Computed values

1. W(110) (clean surface), Si atom (bonded to C and 3 Cl) of intact adsorbed Si(nPr)Cl3, coverage = 0.88/nm2: RPBE ΔSCF on r²SCAN+rVV10 geometries (remark: its lab check passed, but had no case like this; at best metastable, as a reacted form is lower) Si 2p3/2 binding energy (referenced to the Fermi level, calibrated to one measured line) 102.60 eV
2. Cu(100) (clean surface), Si atom (in Cl2HSi; bonded to H and 2 Cl, and to 4 Cu of the surface) of reacted SiHCl3 (split into Cl2HSi (on Cu) and Cl (on Cu)), coverage = 0.99/nm2: r²SCAN ΔSCF on r²SCAN+rVV10 geometries (remark: its lab check passed, but had no case like this; other products may be lower) Si 2p3/2 binding energy (referenced to the Fermi level, calibrated to one measured line) 101.01 eV